Calculated properties

We ran HISS on HfRhPdSn (F$\bar{4}$3m) (keeping the HfRhNiSn lattice) and found that its theoretical VBM–CBM gap is 0.00 eV.
When TaVSe5 (P-1) is calculated with LDA (remark: doubtful: it includes the strain energy of another functional's geometry), the enthalpy of formation is -0.52 eV/atom.
We ran BEEF-vdW on CaBiAsO$_6$ (P312) and found that its m$_e$* is 0.44 m₀.
When Ag$_3$ScCl$_6$ (R$\bar{3}$) is calculated with r2SCAN+D3(BJ)-ATM, the volume is 23.2 Å³/atom.